1. Mn2RuZnN [#123]: HISS largest local magnetic moment (spin contribution) 3.518 μ_B
2. WPt5(10-10) slab [#155], thickness t = 8.3 Å: PET-MAD-S 1.6 (machine-learned potential) surface formation energy 2.28 J/m2
3. Ga6Sn [P4/nbm], (101) surface, 7.1 Å film: HSE06 calculated Eg 0.00 eV
4. Ba2SrAu6 [#162], neutral missing Ba atom, simulation box of 27 atoms: HSE06 (remark: doubtful: the average over energy may be far from the value at the Fermi level itself, and can even change the other way) N(E) within ~0.4 eV of EF 0.249 states/eV per atom
5. Y2NiZnO6 [R-3], (11-20) surface, 5.4 Å film: GGA-PBEsol surface formation energy 1.14 J/m2
6. Sr2AgZn [#123], neutral Ag interstitial, 32-atom supercell, referenced to the pure elements: MACE-MPA-0 (machine-learned potential) E_f 0.68 eV
7. B20 PtAl [#198], Al-site Ir, sublattice concentration 1/32: SevenNet-l3i5 (machine-learned potential) ΔE_sub 2.56 eV
8. CoPt [#164]: GGA-PBEsol (remark: without LO-TO splitting) highest Γ-point phonon frequency 312 1/cm